DFT results

Crystal, System, Method, Remark, ΔE_rxn (species adsorbed separately) [eV]
reaction Rh(EtCp)* + H* → Rh* + EtCpH* on Rh(211), EtCpH: 1-ethylcyclopentadiene, optB88-vdW//rev-vdW-DF2, this method puts whole depositions too far uphill, 0.34
reaction AlH2(Me-amd)* → AlH(Me-amd)* + H* on Al/Ni-terminated NiAl(110), "Me-amd: N,N'-dimethylacetamidinate", optB88-vdW//rev-vdW-DF2, this method puts whole depositions too far uphill, -0.15